r2SCAN meta-GGA run on RhAl (Pm-3m, No. 221), Ca diffusing by the vacancy mechanism, occupying the Rh lattice site, associated with a missing Rh atom (remark: this method missed its lab check; may not be converged with the cell's size; an upper bound) finished: diffusion activation energy at constant vacancy concentration = 3.37 eV
r²SCAN+rVV10//rev-vdW-DF2 run on dissociation of Rh(CH2CHCH2)(CO)2* into Rh(CH2CHCH2)(CO)* and CO* on the Rh(111) surface precovered with CO at 7.9 nm⁻², supercell area of 1.01 nm² (remark: the same calculation in rev-vdW-DF2 missed its lab check on clean surfaces' barriers; the slab's lower magnetic state isn't used) finished: transition-state energy relative to the adsorbed reactant = 0.38 eV, transition-state energy relative to the gas-phase reactant = -2.44 eV, transition-state energy relative to that on the clean surface, both referenced to the gas phase = 1.10 eV
HSE06 hybrid DFT run on F occupying the oxygen site in amorphous 3:1:1 In-Ga-Zn oxide, O site originally coordinated by four In atoms at 2.12, 2.24, 2.34 and 2.37 Å (remark: a learned potential made the glass; not checked against measurements; one site in one model; includes a lasting rearrangement of the glass) finished: Fermi level, counted upwards from the conduction band minimum, at which the ion takes two electrons and parts into a neutral O vacancy and a distant ion (charge +1) = 0.89 eV
r²SCAN ΔSCF on r²SCAN+rVV10 geometries run on monoclinic ZrO2(-111) hydroxylated to 4.5 bridged OH groups/nm², C atom (bonded to 3 H and C) of intact adsorbed Pt(MeCp)Me3, surface coverage 0.75 nm⁻² (remark: its lab check passed, but had no case like this) finished: C 1s binding energy (referenced to the vacuum level of the adsorbate-free surface, calibrated to one measured line) = 289.95 eV